gas-phase reaction Si(iPr)(OMe)3 → SiH(OMe)3 + propene
functional: ωB97M(2)//PBE0-D3(BJ)
remark: not checked against measurements
reaction enthalpy at 298 K: 122.2 kJ/mol

the gas-phase protolysis TiBr4 + (CH3)2NNH2 → Ti(CH3N(CH3)NH)Br3 + HBr
functional: r2SCAN-D4//ωB97X-D3(BJ)
remark: the same calculation in ωB97M-V missed its lab check on transition metals' reaction enthalpies
reaction enthalpy at 298 K: -2.6 kJ/mol

gas-phase reaction SiBr3N(CH3)2 → CH3NCH2 + SiHBr3
functional: ωB97M-V//PBE0-D3(BJ)
remark: not checked against measurements
reaction enthalpy at 298 K: 167.4 kJ/mol

gas-phase reaction Al(CH3CH(CH3)O)(CH3)2 + Si(O)(OSiH3)2 → Al(OSi(OSiH3)2(OCH(CH3)2))(CH3)2, second reactant: a molecular model of a silanone, which is an Si=O; surface modeled: silica
functional: ωB97M-V//ωB97X-D3(BJ)
remark: not checked against measurements; the new group bends back onto the metal, which a surface may not allow
reaction enthalpy at 298 K: -339.0 kJ/mol
Gibbs energy of reaction at 100 °C and 1 bar: -256.9 kJ/mol
Gibbs energy of reaction at 200 °C and 1 bar: -235.1 kJ/mol
Gibbs energy of reaction at 300 °C and 1 bar: -213.6 kJ/mol
Gibbs energy of reaction at 400 °C and 1 bar: -192.4 kJ/mol

the gas-phase reaction SiCl3(NHtBu) → SiCl3(NH2) + Me2C=CH2
functional: ωB97M(2)//PBE0-D3(BJ)
remark: not checked against measurements
reaction enthalpy at 298 K: 70.3 kJ/mol

gas-phase reaction ZrCl3(NMe2) → ZrHCl3 + MeN=CH2
functional: PBE0-D3(BJ)
remark: not checked against measurements
reaction enthalpy at 298 K: 245.1 kJ/mol
reaction entropy at 298 K and 1 bar: 161 J/(mol K)

gas-phase reaction TiCl4 + HF → TiFCl3 + HCl
functional: CCSD(T)//PBE0-D3(BJ)
remark: not checked against measurements
reaction enthalpy at 298 K: -16.4 kJ/mol

gas-phase reaction GaH3 + HF → GaH2F + H2
functional: ωB97M-V//PBE0-D3(BJ)
reaction enthalpy at 298 K: -83.8 kJ/mol
Gibbs energy of reaction at 298 K and 1 bar: -81 kJ/mol
Gibbs energy of reaction at 500 K and 1 bar: -80 kJ/mol
Gibbs energy of reaction at 700 K and 1 bar: -79 kJ/mol

gas-phase reaction Al(N(CH3)2)2Cl → Al(N(CH3)2)(CH3N)Cl + CH3
functional: RPBE//PBE0-D3(BJ)
remark: not checked against measurements
reaction enthalpy at 298 K: 311.8 kJ/mol

gas-phase reaction Nb(OMe)5 + NH3 → Nb(NH2)(OMe)4 + MeOH
functional: ωB97M-V//PBE0-D3(BJ)
remark: not checked against measurements
reaction enthalpy at 298 K: 47.1 kJ/mol
Gibbs energy of reaction at 298 K and 1 bar: 43 kJ/mol
Gibbs energy of reaction at 500 K and 1 bar: 40 kJ/mol
Gibbs energy of reaction at 700 K and 1 bar: 36 kJ/mol

TiF4 + SiCl4 → TiClF3 + SiCl3F (gas-phase ligand exchange)
functional: r2SCAN-D4//ωB97X-D3(BJ)
remark: not checked against measurements
reaction enthalpy at 298 K: -26.9 kJ/mol

gas-phase reaction Al(CH3CH(CH2)CH3)2(CH2CHCH2) → AlH(CH3CH(CH2)CH3)(CH2CHCH2) + CH3C(CH2)CH3
functional: rev-vdW-DF2//PBE0-D3(BJ)
remark: the same calculation in ωB97M-V missed its lab check
reaction enthalpy at 298 K: 89.2 kJ/mol